Simulation summary

SiMe3(NHSiMe3) adsorbed on aminated monoclinic HfO2(001), with 3.8 bridging NH2 and 3.8 bridging OH per nm², molecular adsorption, coverage 0.95 nm⁻²; r2SCAN+rVV10 (remark: the surface is metastable, as it has a lower form); length of the shortest adsorbate-to-surface H-Hf bond: 2.74 Å; shortest H···O hydrogen-bond distance (adsorbate N-H donor): 1.94 Å; largest N-H bond length change upon adsorption: 0.015 Å; largest Si-N bond length change upon adsorption: -0.010 Å